## trigonal hafnium zirconium tantalum sulfide Hf$_{3}$ZrTaS$_{10}$ (P3m1)
HISS results
D(E) averaged from about 0.4 eV below to about 0.4 eV above E$_{F}$: 0.154 states/eV per atom

## rhombohedral Y$_{8}$P$_{3}$Se$_{4}$S (R$\bar{3}$m), neutral vacancy on the yttrium sublattice (next to 2 P, 1 S and 3 Se), 32 atoms/cell
PBEsol results
D(E) averaged from about 0.4 eV below to about 0.4 eV above E$_{F}$: 0.310 states/eV per atom

## hexagonal intermetallic Rh$_{2}$Al$_{5}$ (P6$_{3}$/mmc), cadmium at the aluminum position (next to 6 Al and 6 Rh), 1 in every 20 substituted
SCAN results
D(E) averaged from about 0.4 eV below to about 0.4 eV above E$_{F}$: 0.241 states/eV per atom

## hexagonal tantalum tungsten molybdenum nitride TaW$_{2}$MoN$_{4}$ (P$\bar{6}$m2), oxygen at the nitrogen position (next to 3 Mo and 3 W), 1 in every 16 substituted
rMS-RPBEl results
D(E) averaged from about 0.4 eV below to about 0.4 eV above E$_{F}$: 0.336 states/eV per atom